Simulation summary

| formula | system | theory | remark | mean F-Ti ICOHP for added F bonded to 1 Ti [eV] | avg. F-Ti bond order from ICOBI, added F on 1 Ti |
|---|---|---|---|---|---|
| rearranged form of fluorinated rutile TiO2(110), with terminal F and bridging F, after replacing 3.5 O per nm² by 2 F each | surface unit cell of 1.15 nm² | r²SCAN+rVV10 | a rebuilt layer, which a real surface needn't reach; from a provisional projection; sensitive to the slab's thickness | -6.35 | 0.97 |